DFT results

crystal & system & functional & remark & stable charge state at the Ge VBM [e] & defect charge state with the Fermi level at the Ge conduction band edge [e] \\
\hline
Ge dangling bond with three Ge back-bonds in the near-interface region of Ge(001) covered by HfO2 & 0.4 Å deep in Ge, interface 1, top HfO2/Ge(001) interface & HISS & one site in one model; shallow levels aren't counted & 0.00 & -1 \\
Ge dangling bond (backed by two Ge and one O) with B in place of the Ge near the interface of Al2O3 on Ge(001) & 0.8 Å deep in Ge, interface 1, top Al2O3/Ge(001) interface & TASK & one site in one model; shallow levels aren't counted; the defect moves or rebonds away from this site & 0.00 & -2 \\
H interstitial close to the Ge(001)/GeO2 interface & 6.3 Å deep in the Ge from interface 1, bonds to 2 Ge at charge +1 vs. 1 Ge at charge -1 & HISS & one site in one model; shallow levels aren't counted; its depth differs with its charge & 1 & -1 \\